Calculated properties

With PBEsol, we obtain for Ti<sub>4</sub>CN<sub>3</sub> (space group #65) a DOS within ~0.4 eV of E<sub>F</sub> of 0.362 states/eV per atom.
Calculations on the (11-20) face of GeSiCSn (space group #160) (3.7 Å thick) with PBE yield an ionization energy of 5.0 eV.